DFT results

Calculations on the gas-phase dissociative electron attachment e⁻ + Nb(O)Me → NbO⁻ + CH3 with r2SCAN-D4//ωB97X-D3(BJ) (remark: not checked against measurements) yield a thermochemical reaction threshold ΔE(0 K) of 1.58 eV. With PBE0-D3(BJ)//ωB97X-D3(BJ), we obtain for the gas-phase electron–SiHBr2I collision process yielding the SiHBr2⁺ fragment ion, a neutral I atom and 2 free electrons (remark: not checked against measurements) a thermochemical reaction threshold ΔE(0 K) of 10.75 eV. With ωB97M-V//ωB97X-D3(BJ), we obtain for the BCl⁻ + Cl dissociation channel of electron attachment to an isolated BCl2 molecule (remark: not checked against measurements) a thermochemical reaction threshold ΔE(0 K) of 3.51 eV. With PBE0-D3(BJ)//ωB97X-D3(BJ), we obtain for the gas-phase dissociative electron attachment e⁻ + Hf(MeCp)2Me(OMe) → Hf(MeCp)2(OMe) + CH3⁻ (remark: not checked against measurements) a thermochemical reaction threshold ΔE(0 K) of 2.76 eV. Calculations on the HfF2⁻ + O dissociation channel of electron attachment to an isolated HfOF2 molecule with PBE0-D3(BJ)//ωB97X-D3(BJ) (remark: not checked against measurements) yield a thermochemical reaction threshold ΔE(0 K) of 5.94 eV. Calculations on Cl⁻ formation from gaseous MgCl(NCO) by electron-induced ion-pair dissociation, leaving Mg(NCO)⁺ with PBE0-D3(BJ)//ωB97X-D3(BJ) (remark: not checked against measurements) yield a thermochemical reaction threshold ΔE(0 K) of 9.00 eV. With CCSD(T)//ωB97X-D3(BJ), we obtain for the InO⁺ (weakly bound adduct) + Br + 2e⁻ channel in electron-impact ionization of gas-phase InOBr (remark: not checked against measurements; a large triples correction) a thermochemical reaction threshold ΔE(0 K) of 11.67 eV. With ωB97M-V//ωB97X-D3(BJ), we obtain for the appearance of O⁺ from gaseous TaOCl2 under electron impact (co-products: TaCl2 + 2 e⁻) (remark: not checked against measurements; a ground state's spin is unsure) a thermochemical reaction threshold ΔE(0 K) of 21.82 eV.